Calculated properties

Within r²SCAN+D3(BJ), the neutral Br vacancy in hexagonal Ti₂Cl₃Br₃ (P6̄2m) (24-atom cell) is found to have an average outward displacement of the defect's nearest neighbors of 0.309 Å and a greatest distance moved by any host atom of 0.321 Å.
Within DFT (r2SCAN), a neutral Ir-on-Cu antisite defect in tetragonal Ir₃Cu (P4/mmm) (32-atom cell) is found to have a density of electronic states g(E) within roughly 0.4 eV on either side of the Fermi level of 0.845 states/eV per atom.
Within DFT-PBEsol, the (100) surface of RbKSc2As2O (I4mm) (4.3 Å film) is found to have an electron affinity (EA) of 1.5 eV.
The (110) surface of Ti4WRu3 (P4/mmm) (4.3 Å film) was studied in DFT (r2SCAN), where its γ_surf equals 2.6 J/m2.
A (101) slab of tetragonal MnCo₅Ga₄ (P4/mmm) (11.1 Å film) was studied in DFT-PBEsol, where its magnetic moment per atom equals 0.6 μ_B/atom.
The (010) surface of Sn5HgSe6 (C2/m) (6.3 Å film) was studied in hybrid DFT (HSE06) (remark: doubtful: this k-mesh is coarse for a metal), where its vacuum work function equals 4.3 eV.
A (110) film of Mg4ZnGa (about 12 Å thick) was studied in hybrid DFT (HSE06) (remark: doubtful), where its density of electronic states g(E) within roughly 0.2 eV on either side of the Fermi level equals 0.380 states/eV per atom.
The (100) surface of PbB2Se4 (I422) (14.8 Å film) was studied in DFT (r2SCAN), where its electron affinity (EA) equals 3.8 eV.
hexagonal SrPtAs (P6̄m2) was studied in DFT (r2SCAN), where its density of electronic states g(E) within roughly 0.2 eV on either side of the Fermi level equals 0.475 states/eV per atom and its mean Fermi speed equals 6.100 10⁵ m/s.
Within optB88-vdW, a neutral Sn-on-Pd antisite defect in orthorhombic Ca₂RhPdSn₄ (Amm2) (32-atom cell) is found to have a density of electronic states g(E) within roughly 0.4 eV on either side of the Fermi level of 0.397 states/eV per atom.
The (010) surface of CrIrNi (P21/m) (8.3 Å film) was studied in TM (remark: doubtful: it includes the strain energy of another functional's geometry), where its γ_surf equals 3.0 J/m2.
Within DFT (r2SCAN), a (010) slab of orthorhombic Mg₄La₂PtAg (Amm2) (4.4 Å film) is found to have a γ_surf of 0.9 J/m2.
Within DFT (r2SCAN), the (11-20) surface of SrCaAg2As2 (P-3m1) (11.1 Å film) is found to have an electron affinity (EA) of 3.6 eV.
A (010)-oriented film of manganese orthogermanate (Mn₂GeO₄) (about 14 Å thick, with Mg for the outermost Mn) was studied in DFT (r2SCAN), where its maximum spin magnetic moment on a single atom equals 4.316 Bohr magnetons.
Within DFT (r2SCAN), TiWN2 (P3m1) is found to have a cell parameter a of 3.076 Å and a lattice parameter c of 11.67 Å.
triclinic Rb₂TeSeS₄ (P1) was studied in MACE-MPA-0 (machine-learned potential), where its V/N equals 34 Å³ per atom.